[PBEsol] SnPb5SiO8 (Imm2): mean electron effective mass = 0.45 electron masses
[MS2] LiInSe₂ (I4₁/amd): mean electron effective mass = 0.46 electron masses
[LDA] Cu₂Al₂SeTe₃ (C2): mean electron effective mass = 0.10 electron masses
[r2SCAN+D3(BJ)] Sn₂ZrS₄Se₂ (P3m1): mean electron effective mass = 0.54 electron masses
[r2SCAN] Cu₂GaBSe₄ (I4̄): mean electron effective mass = 0.13 electron masses
[r2SCAN] Ag₂ZnSnS₃Se (Cm): mean electron effective mass = 0.12 electron masses
[TASK] KNaCaSn (F4̄3m): mean electron effective mass = 0.38 electron masses
[r2SCAN+D3(BJ)-ATM] CsKNb₂O₆ (R3m): mean electron effective mass = 1.37 electron masses